Computed values

Within r2SCAN-L, La3IrPd2Sn3 in P-62m, hexagonal is found to have a DOS within ~0.4 eV of EF of 0.465 states/eV per atom.
A cadmium dopant on a magnesium site (CdMg) (site 3 of 3) in Mg2ZrPt3 in P-3m1, trigonal (1 out of 12) was studied in vdW-DF2, where its DOS within ~0.4 eV of EF equals 0.495 states/eV per atom.
Co3Ga2Ge2 in Immm was studied in N12, where its DOS within ~0.4 eV of EF equals 0.581 states/eV per atom.
La5Nb2O12 in C2/m was studied in HSE06 hybrid DFT, where its DOS within ~0.4 eV of EF equals 0.080 states/eV per atom.
Within OFR2, Ge3Sn2Pb3 in Fmm2 is found to have a DOS within ~0.4 eV of EF of 0.189 states/eV per atom.
A gallium dopant on an aluminum site (GaAl) in Zr5Cu2Al in C2/m, monoclinic (1 out of 4) was studied in r2SCAN+SOC, where its DOS within ~0.4 eV of EF equals 0.815 states/eV per atom.
A tin dopant on a niobium site (SnNb) in CrNbCN in R3m, rhombohedral (1 out of 7) was studied in r2SCAN meta-GGA, where its DOS within ~0.4 eV of EF equals 0.197 states/eV per atom, its near-EF spin polarization equals -48.13 %, its net spin magnetic moment per cell equals 15 Bohr magnetons and its largest single-site spin moment (m_max) equals 2.391 Bohr magnetons.
Hf3Nb4C2N5 in P1 was studied in DFT-LDA, where its DOS within ~0.4 eV of EF equals 0.341 states/eV per atom.
A neutral platinum-on-germanium antisite defect (PtGe) (4-fold site) in Ca2Cu4PtGe3 in P-4m2, tetragonal (30-atom supercell) was studied in optB88-vdW, where its DOS within ~0.4 eV of EF equals 0.410 states/eV per atom.
Within SG4, WNi3 in Pm-3n, cubic is found to have a DOS within ~0.4 eV of EF of 0.421 states/eV per atom, a VRH shear modulus G of 58.63 GPa, a Hill-averaged Young's modulus of 164.0 GPa, a second-order elastic constant C11 of 504.6 GPa, a second-order elastic constant C12 of 151.2 GPa and a second-order elastic constant C44 of 21.77 GPa.
Within r2SCAN+SOC, a silicon dopant on a germanium site (SiGe) in Y2Rh3Ge in R-3m, rhombohedral (1 out of 4) is found to have a DOS within ~0.4 eV of EF of 0.502 states/eV per atom.
Within r2SCAN+rVV10, an arsenic dopant on an iron site (AsFe) in tetragonal diiron boride in I4/mcm, tetragonal (1 out of 16) is found to have a DOS within ~0.4 eV of EF of 0.502 states/eV per atom, a near-EF spin polarization of -42.33 %, a net spin magnetic moment per cell of 33.13 Bohr magnetons and a largest single-site spin moment (m_max) of 2.549 Bohr magnetons.
Within DFT (PBEsol), P substituting for N (4-fold site) in Nb4N5 in I4/m (20% P) is found to have a DOS within ~0.4 eV of EF of 0.447 states/eV per atom.
Within r2SCAN+D3(BJ)-ATM, ordered Hf0.5Ti1.5IrAl8 in I4mm, tetragonal is found to have a DOS within ~0.4 eV of EF of 0.404 states/eV per atom and a mixing enthalpy with respect to P4/mmm Hf2IrAl8 and P4/mmm Ti2IrAl8 of 2.218 meV/atom.
hcp palladium in P63/mmc, hexagonal was studied in r2SCAN meta-GGA, where its DOS within ~0.4 eV of EF equals 1.859 states/eV per atom.
Within DFT (PBEsol), a gallium dopant on a cobalt site (GaCo) (site 5 of 7) in Co7NiSiGe3 in Pm, monoclinic (1 out of 14) is found to have a DOS within ~0.4 eV of EF of 0.928 states/eV per atom, a near-EF spin polarization of -7.69 %, a net spin magnetic moment per cell of 2.115 Bohr magnetons and a largest single-site spin moment (m_max) of 0.417 Bohr magnetons.
Within DFT (PBEsol), S substituting for Te (next to 3 Ca, 1 La and 2 Y) in Ca4LaY3Te8 in R-3m (1 in 16) is found to have a DOS within ~0.4 eV of EF of 0.423 states/eV per atom.
Within rev-vdW-DF2, a neutral aluminum-on-silicon antisite defect (AlSi) in La3AuAl3Si2 in P31m, trigonal (27-atom supercell) is found to have a DOS within ~0.4 eV of EF of 0.469 states/eV per atom.
A neutral carbon monovacancy (VC) (site 2 of 2) in Ge3C2 in Imm2, orthorhombic (30-atom supercell) was studied in DFT-LDA, where its DOS within ~0.4 eV of EF equals 0.144 states/eV per atom.
Within BEEF-vdW, La5Sb3Br in P63/mcm, hexagonal is found to have a DOS within ~0.4 eV of EF of 0.876 states/eV per atom.
Ge substituting for C (next to 1 Hf, 2 Nb and 3 Ta) in HfTa2Nb2C5 in C2/m (1 in 15) was studied in HSE06 hybrid DFT, where its DOS within ~0.4 eV of EF equals 0.258 states/eV per atom.
Within DFT (PBEsol), a neutral titanium monovacancy (VTi) in ScTi2PtN in I4/mcm, tetragonal (30-atom supercell) is found to have a DOS within ~0.4 eV of EF of 0.722 states/eV per atom.
Within HSE06 hybrid DFT, Ta4AlRh11 in I4/mmm, tetragonal is found to have a DOS within ~0.4 eV of EF of 0.323 states/eV per atom.
CuGePS in R3m, rhombohedral was studied in N12, where its DOS within ~0.4 eV of EF equals 0.097 states/eV per atom.